## perovskite CaTiO3 with 2 K at Ca sites and 2 Ta at Ti sites among 8 formula units, one quasi-random cell, stress-free
HSE06 on r2SCAN+rVV10 geometries results
remark: not checked against measurements; the perovskite cell's tilts and polarity may come from its cation order
formation energy relative to 0.75 perovskite CaTiO3 + 0.25 perovskite KTaO3: 99.2 meV per formula unit